DFT results

(010)-oriented Au8CuGe2 surface [C2/m, #12], thickness t = 5.3 Å; hybrid DFT (HSE06); near-Fermi-level density of states (DOS, window half-width ≈ 0.2 eV) 0.224 states/eV per atom